At the r2SCAN meta-GGA level, FeCoPBr (Pmm2, orthorhombic) shows a density of electronic states g(E) within roughly 0.2 eV on either side of the Fermi level of 0.641 states/eV per atom and an avg. Fermi velocity v_F of 2.398 10⁵ m/s.

At the r2SCAN meta-GGA level, Pt₃Al (Pm-3m, cubic) (-2% equibiaxial strain in (111)) shows a density of electronic states g(E) within roughly 0.2 eV on either side of the Fermi level of 0.622 states/eV per atom, an avg. Fermi velocity v_F of 4.076 10⁵ m/s and a half-trace of the in-plane stress tensor (compression negative) of -10.39 GPa.

According to LAK, K2AlF6 (P-3m1) has a density of electronic states g(E) within roughly 0.2 eV on either side of the Fermi level of 1.396 states/eV per atom.

At the PBEsol+SOC level, PtNi3 (I4/mmm) shows a density of electronic states g(E) within roughly 0.2 eV on either side of the Fermi level of 1.633 states/eV per atom, a largest local spin magnetic moment μ_spin of 0.671 Bohr magnetons and a maximum absolute site-resolved orbital moment m_orb of 0.101 Bohr magnetons.